Calculated properties

Calculations on tetragonal SrHgTl2 in P4/mmm with r²SCAN yield an energy of formation of -0.33 eV per atom.
Calculations on monoclinic KH3TeO4 in P2_1 with r2SCAN+rVV10 yield an energy of formation of -1.26 eV per atom.
With r2SCAN+rVV10, we obtain for hexagonal LiBaP in P6_3/mmc an energy of formation of -1.12 eV per atom.
With r²SCAN, we obtain for Na2Sn2O3 in I213 an energy of formation of -1.52 eV per atom.